First-principles data

At the LAK on r2SCAN geometries level, an In atom (bonded to 5 O; 3.56 Å from the defect) at interstitial H (charge -1; as a hydroxyl; nearest metals Zn at 2.5 Å, Zn at 2.6 Å, In at 2.7 Å, In at 2.7 Å and In at 2.8 Å) in amorphous In-Zn-O with In:Zn = 5:1 (remark: such values missed their lab check, which had only other elements; a learned potential made the glass; it may ionize in a larger cell; metals trap two of the electrons, and in HSE06 such forms are almost never as stable as charge +1) shows a ¹¹⁵In quadrupolar coupling constant C_Q of 133 MHz. According to HSE06 on r2SCAN geometries, an In atom (bonded to 6 O; 3.53 Å from the defect) at interstitial H (charge -1; as a hydroxyl; nearest metals Zn at 2.5 Å, In at 2.6 Å, In at 2.8 Å, In at 2.9 Å and In at 3.3 Å) in amorphous multicomponent oxide with In, Ga and Zn cations in a mole ratio of 10:1:1 (remark: such values missed their lab check, which had only other elements; a learned potential made the glass; it may ionize in a larger cell; metals trap two of the electrons, and in HSE06 such forms are almost never as stable as charge +1) has a ¹¹⁵In quadrupolar coupling constant C_Q of 303 MHz.